First-principles data

compound & symmetry & theory & formation energy [eV/atom] \\
\hline
Nb$_4$C$_3$ & Cmmm & r²SCAN & -0.63 \\